Computed values

crystal  symmetry  case  method  remark  result  lab value
BrClCsISn  Pmmm  1 + 1 superlattice  r2SCAN meta-GGA  -  direction-averaged hole mass mh (harmonic mean) 0.360 mₑ  -
HfTiZr2N4  P2/m  2 + 2 superlattice  PET-OMat-S (machine-learned potential)  -  incompressibility 241 GPa  -
IrNiCu2  P3m1  -  r2SCAN meta-GGA  -  near-Fermi-level density of states (DOS, window half-width ≈ 0.4 eV) 0.736 states/eV per atom; spin polarization P close to the Fermi level -21.83 %; highest spin magnetic moment among all atomic sites 0.758 μ_B  -
Al2AsP  P-4m2  -  r2SCAN meta-GGA  -  volume per atom 21.6 Å³/atom  -
Al2CuS4  -  sheet  PBEsol+D3(BJ)  -  formation energy per atom -0.76 eV per atom  -
Co2CuNi2Pd  P3m1  1 + 1 superlattice  RPBE  doubtful: it includes the strain energy of another functional's geometry  formation energy per atom 0.08 eV per atom  -
hcp Ir  P63/mmc  -  rev-vdW-DF2  -  near-Fermi-level density of states (DOS, window half-width ≈ 0.4 eV) 1.187 states/eV per atom  -
Al3PAs2  Imm2  -  DFT-LDA  doubtful: it includes the strain energy of another functional's geometry  formation energy per atom -0.54 eV per atom  -
zinc-blende GaAs  F-43m  -  r2SCAN meta-GGA  -  empirical-model Hv 7.202 GPa; longitudinal sound speed in the polycrystalline material 5.074 km/s; vt (polycrystal) 3.006 km/s; Debye temperature from elastic constants 349.8 K  microindentation hardness 7.21 GPa, longitudinal speed of sound 5.2 km/s (cubic), transverse speed of sound 3.35 km/s (300 K), Debye temperature 346 K (zincblende, from elastic constants)
Co4FeMnNi2  P3m1  1 + 1 superlattice  MEAM (force field)  -  stiffness matrix element C44 68.31 GPa; Hill-averaged Poisson ratio 0.320; longitudinal sound speed in the polycrystalline material 5.889 km/s; vt (polycrystal) 3.031 km/s; Debye temperature from elastic constants 450.8 K  -
V4Ga2PN  P-6m2  2 + 2 superlattice  SCAN  doubtful: it includes the strain energy of another functional's geometry  formation energy per atom -0.57 eV per atom  -
calcite-type gallium borate  R-3c  -  MACE-MPA-0 (machine-learned potential)  -  formation energy per atom -2.28 eV per atom  -